compound & symmetry & system & method & result \\
\hline
gold (Au) & Fm-3m & substitutional Fe (Au site) at the 1/2⟨110⟩ dislocation of 60° character, slip vector 1/2⟨110⟩ on (111), line sense along ⟨110⟩, one defect per 8.7 Å of dislocation length & GGA-PBEsol & distance from Fe to its nearest atom (at the core) 2.68 Å; Löwdin charge of Fe (at the core) 0.41 e; Hirshfeld moment of Fe (at the core) 3.02 μB; distance of its best site from the core's centre 5.8 Å; excess Voronoi volume of its best site in the clean core -1.2 % \\
silicon (Si) & Fd-3m & Fe_i at the core of the vacancy-type Frank partial dislocation, Burgers vector 1/3⟨111⟩, line along ⟨110⟩, fault plane (111), core structure: 5/7 ring, with every atom fourfold, one defect per 15.4 Å of line & r²SCAN & distance from Fe to its nearest atom (in the bulk, charge +1) 2.41 Å; Löwdin charge of Fe (in the bulk, charge +1) 0.77 e; Hirshfeld moment of Fe (in the bulk, charge +1) 2.46 μB \\